orthorhombic Cu2Ag4GaSn (space group Amm2)
functional: PBEsol
remark: doubtful: the cell and its end members may not have kept one structure
energy of mixing from Cu6GaSn and Ag6GaSn in the P-6m2 structure: 54.59 meV/atom